DFT results

Calculations on a Cl_{O} center in AlLuB2O6 in R-3, rhombohedral (1 in 24) with DFT-r2SCAN yield a net spin magnetization integrated over the cell of 1 μB and a largest local magnetic moment (spin contribution) of 0.183 μB. Calculations on Co substituting for Ta in LaTaO4 in Cmc21 (1 in 4) with DFT-PBEsol yield a net spin magnetization integrated over the cell of 2 μB and a largest local magnetic moment (spin contribution) of 1.200 μB. Calculations on a Li_{Zr} center in c-Zr3N4 in I-43d, cubic (1 in 12) with WC (remark: doubtful) yield a net spin magnetization integrated over the cell of 0.259 μB and a largest local magnetic moment (spin contribution) of 0.043 μB. Calculations on a F_{O} center (2-fold site) in VBaO3Cl in Pnma, orthorhombic (1 in 24) with DFT-r2SCAN yield a net spin magnetization integrated over the cell of 1 μB and a largest local magnetic moment (spin contribution) of 0.788 μB. Calculations on a H_{O} center (1-fold site) in shcherbinaite (V2O5) (10% H) with DFT-r2SCAN yield a net spin magnetization integrated over the cell of 1 μB and a largest local magnetic moment (spin contribution) of 0.448 μB. Calculations on Gd substituting for V in zircon-type LuVO4 in I41/amd (1 in 6) with PBEsol+SOC yield a net spin magnetization integrated over the cell of 4.964 μB, a largest local magnetic moment (spin contribution) of 6.453 μB and a maximum magnitude of the site-projected orbital moment of 0.045 μB. Calculations on a Co_{Cr} center (next to 8 Al and 6 Cr) in AlCr in Pnma, orthorhombic (1 in 16) with DFT-PBEsol (remark: doubtful: the moment doesn't fit the electron count, so bands are partly filled on this k-mesh) yield a net spin magnetization integrated over the cell of 3.665 μB and a largest local magnetic moment (spin contribution) of 1.261 μB. Calculations on a neutral Sb-on-I antisite in KMnSbI6 in P312 (27-atom cell) with DFT-PBEsol yield a net spin magnetization integrated over the cell of 13 μB and a largest local magnetic moment (spin contribution) of 4.444 μB. Calculations on Li substituting for Zn (site 1 of 3) in MgZnSSe in Cm (1 in 9) with vdW-DF2 (remark: doubtful) yield a net spin magnetization integrated over the cell of 0.003 μB and a largest local magnetic moment (spin contribution) of 0.001 μB. Calculations on a neutral F_{i} center in Cs3TeO4F in P-43m, cubic (36-atom cell) with DFT-r2SCAN yield a net spin magnetization integrated over the cell of 1 μB and a largest local magnetic moment (spin contribution) of 0.575 μB. With DFT-PBEsol, we obtain for a neutral H_{i} center in Mn2Ba2As2O in C2/m, monoclinic (28-atom cell) a net spin magnetization integrated over the cell of 1 μB and a largest local magnetic moment (spin contribution) of 3.177 μB. With HISS, we obtain for a neutral Fe_{i} center in FeNa2Se2 in Ibam, orthorhombic (30-atom cell) (remark: not the ground state) a net spin magnetization integrated over the cell of 26 μB and a largest local magnetic moment (spin contribution) of 3.554 μB. With DFT (LDA), we obtain for Sb substituting for Te (site 1 of 5) in Mg2Cd2ZnTe5 in Cm (1 in 15) (remark: doubtful: the moment doesn't fit the electron count, so bands are partly filled on this k-mesh) a net spin magnetization integrated over the cell of 0.556 μB and a largest local magnetic moment (spin contribution) of 0.099 μB. With DFT-r2SCAN, we obtain for a Pb_{Nb} center in ilmenite NbLiO3 (1 in 8) a net spin magnetization integrated over the cell of 1 μB and a largest local magnetic moment (spin contribution) of 0.162 μB. Calculations on S substituting for Cl (site 2 of 2) in Ti2HgCl4 in P-1 (1 in 16) with r2SCAN+D3(BJ) (remark: doubtful: the cell isn't fully relaxed) yield a net spin magnetization integrated over the cell of 5 μB and a largest local magnetic moment (spin contribution) of 1.260 μB. Calculations on a neutral O vacancy (1-fold site) in SrHfV2O8 in P-3m1 (36-atom cell) with r2SCAN+D3(BJ)-ATM yield a net spin magnetization integrated over the cell of 2 μB and a largest local magnetic moment (spin contribution) of 1.284 μB.